Formula  Space group  Case  Method  Remark  Surface energy σ [J/m²]  observed
NbW2CrP2  P4mm  (110) surface, 9.0 Å film  PBE+rVV10L  doubtful: it includes the strain energy of another functional's geometry  1.96  -
Ni2GeSi  P21  (100) surface, 4.5 Å film  DFT-PBE  doubtful: it includes the strain energy of another functional's geometry  0.51  -
V₂NbTa₂C₅  No. 71  (010)-oriented surface, film thickness 8.8 Å  DFT-PBE  -  1.35  -
thorium oxide sulfide  No. 129  (100)-oriented surface, film thickness 9.8 Å  DFT-r2SCAN  -  1.20  -
ZnSn2O5  Cmcm  (001) surface, 10.4 Å film  PBEsol+U  doubtful: it includes the strain energy of another functional's geometry  1.70  -
VTaC₂  No. 123  (110)-oriented surface, film thickness 6.5 Å  DFT-PBE  -  1.43  -
PdNiGaAs  No. 31  (100)-oriented surface, film thickness 7.0 Å  DFT-PBEsol  -  1.36  -
OsSe2  Pnnm  (010) surface, 14.9 Å film  PW91  doubtful: it includes the strain energy of another functional's geometry  1.15  -
perovskite MgGeO3  Pnma  (001) surface, 5.0 Å film  MACE-MPA-0 (machine-learned potential)  -  1.08  -
zinc-blende ZnSe  No. 216  (110)-oriented surface, film thickness 12.0 Å  DFT-PBE  -  0.40  surface energy 0.6 J/m² ((110) face, fracture energy, fracture experiments)
Co₂NiSi₆  No. 71  (100)-oriented surface, film thickness 7.6 Å  vdW-DF-cx  doubtful: it includes the strain energy of another functional's geometry  2.02  -
GaAl₂N₃  No. 164  (112̄0)-oriented surface, film thickness 8.7 Å  DFT-r2SCAN  -  2.91  -
titanium  No. 225  (110)-oriented surface, film thickness 22.9 Å  MEAM (force field)  -  2.27  Ti (phase not stated): mean surface energy 1.7 J/m² (high temperature, printed temperature unit doubtful)
Ge2SSe  Cm  (010) surface, 7.7 Å film  DFT (LDA)  doubtful: it includes the strain energy of another functional's geometry  0.43  -
dititanium carbide  No. 227  (001)-oriented surface, film thickness 6.5 Å  PET-OMat-S (machine-learned potential)  -  1.80  -
ε-dititanium nitride  No. 136  (001)-oriented surface, film thickness 6.0 Å  DFT-PBE  -  2.66  -